compound; space group; case; theory; remark; electron band mass [m_e]
RaSiCl6; R-3; -; HSE06 hybrid DFT; -; 0.53
C7H11NO4; P2_1; -; HSE06+D3(BJ); doubtful; 3.23
InAl3BAs5; Cm; -; DFT (PBEsol); -; 0.39
AlB4N5; I-4m2; (100) biaxial strain, ε = -1%; LAK; -; 0.51
HgCd4S3Se2; Imm2; -; DFT (PBEsol); -; 0.05
CS2; Pbcn; at 6 GPa; SG4; -; 0.76
monoclinic Ga2S3; Cc; +3.38% shear strain between [001] and [010]; HSE06 hybrid DFT; -; 0.28
Ba3In2O6; I4/mmm; +1.5% strain applied along the [100] axis; optB88-vdW; -; 0.30